DFT results

Within EV93, BaGeF4 in Amm2 (remark: doubtful) is found to have a direction-averaged hole mass mh (harmonic mean) of 2.642 m0.

Within GGA-PBEsol, CsRhSe2 in #160 is found to have a direction-averaged hole mass mh (harmonic mean) of 1.075 m0, a shear modulus (VRH average) of 30.07 GPa, a VRH Young's modulus of 77.03 GPa, a single-crystal elastic constant C11 of 110.4 GPa and a single-crystal elastic constant C12 of 43.41 GPa.

Within LDA (VWN), PbS4Sr3 in #221 is found to have a direction-averaged hole mass mh (harmonic mean) of 0.146 m0.

Within HSE12, Ag2O4Rb2Th in #12 is found to have a direction-averaged hole mass mh (harmonic mean) of 1.722 m0, a shear modulus (VRH average) of 19.40 GPa, a VRH Young's modulus of 51.47 GPa, a highest zone-center phonon frequency of the computed cell of 633.7 1/cm, a Poisson's ratio νH in the Hill approximation of 0.327 and a vL (polycrystal) of 3.437 km/s.

Within GGA-PBEsol, RbRhTe2 in R-3m is found to have a direction-averaged hole mass mh (harmonic mean) of 0.559 m0, a shear modulus (VRH average) of 23.80 GPa, a VRH Young's modulus of 60.71 GPa, a single-crystal elastic constant C11 of 100.9 GPa and a single-crystal elastic constant C12 of 31.77 GPa.

Cs3Na3As2 in R-3m was studied in r2SCAN+SOC (remark: doubtful), where its direction-averaged hole mass mh (harmonic mean) equals 1.834 m0.

Within r²SCAN, BaLaAgS2Se in Cmcm is found to have a direction-averaged hole mass mh (harmonic mean) of 0.638 m0.

Within HISS, AlAsGa2In4Sb6 in #8 is found to have a direction-averaged hole mass mh (harmonic mean) of 0.119 m0 and a mixing energy relative to Ga6AlAsSb6 and In6AlAsSb6 in the Imm2 structure of 7.068 meV atom⁻¹.